Zr3AlN [Cmcm, No. 63] was studied in MACE-MPA-0 (machine-learned potential), where its volume per atom equals 17.3 Å3/atom.

CuAgMnSiS4 [I-4, No. 82] was studied in BEEF-vdW (remark: doubtful), where its directionally averaged hole effective mass (harmonic mean) equals 0.564 m_0.

Within optB88-vdW, a (11-20)-oriented FePt2Ni2 surface [R3m, No. 160] (8.0 Å thick film) is found to have an electronic DOS in a window of about ±0.2 eV centered on the Fermi energy of 1.374 states/eV per atom, a spin polarisation near the Fermi level of -65.02 % and a maximum site-projected spin moment of 3.134 Bohr magnetons.

Within DFT-r2SCAN, a neutral Nb vacancy (site 1 of 2) in Ta3Nb2TiC6 [P1] (24-atom cell, from the pure elements) is found to have a formation energy E_f of 4.90 eV.

Mn3Co [I4/mmm, No. 139] was studied in DFT-PBEsol (remark: doubtful), where its formation energy from the elements equals -0.06 eV atom⁻¹.

Within DD-r2SCANH, a neutral Bi-site vacancy in SrBi2Al2O7 [R32, No. 155] (supercell of 48 atoms) is found to have a theoretical largest energy gap near the Fermi level of 4.109 eV, a theoretical highest occupied to lowest unoccupied eigenvalue gap of 4.109 eV, a total spin magnetic moment of the cell of 3 Bohr magnetons and a maximum site-projected spin moment of 0.793 Bohr magnetons.

Ca replacing Mg (next to 8 Pt and 4 Zn) in ordered Mg0.75Zn0.25Pt [C2/m, No. 12] (site fraction 1/12) was studied in DFT-PBEsol, where its electronic DOS in a window of about ±0.4 eV centered on the Fermi energy equals 0.256 states/eV per atom.

Co4NiCu2 [R3m] was studied in WC, where its theoretical energy band gap equals 0.00 eV.

Within r2SCAN+rVV10, a nanosheet of ZrSe2 [P63mc, No. 186] (2L) is found to have an energy of cleavage of 0.29 J/m2.

Within DFT-PBEsol, a (100)-oriented Ag7Al surface [I4/mmm, No. 139] (4.0 Å thick film) is found to have a surface energy σ of 1.16 J/m2.

Within DFT (LDA), Na replacing Sr in ordered Sr0.5Ca0.5Ga2 [F-43m, No. 216] (with 25% sodium) is found to have an electronic DOS in a window of about ±0.4 eV centered on the Fermi energy of 0.453 states/eV per atom.

Within HSE12, a (100)-oriented Nb6WPd surface [I4/mmm, No. 139] (9.2 Å thick film) (remark: doubtful: it includes the strain energy of another functional's geometry) is found to have a surface energy σ of 2.55 J/m2.

a (001)-oriented TiTaMo2 surface [Cmcm, No. 63] (6.7 Å thick film) was studied in DFT-HSE06, where its electronic DOS in a window of about ±0.2 eV centered on the Fermi energy equals 0.704 states/eV per atom.

Within DFT-HSE06, the (010) surface of GdRu2B2 [Fddd] (6.7 Å film) (remark: doubtful: the run may have ended in a false, metastable or unconverged electronic or spin state) is found to have a vacuum work function of 4.12 eV.

Within r2SCAN+rVV10+SOC, the (010) surface of Pb2CdSe2Te [Immm] (12.1 Å film) is found to have an IP of 4.46 eV.

Within DFT-r2SCAN, ZnInGeAs3 [Cm, No. 8] is found to have a lattice parameter a of 13.59 angstrom, a b of 4.099 angstrom and a lattice constant c of 5.827 angstrom.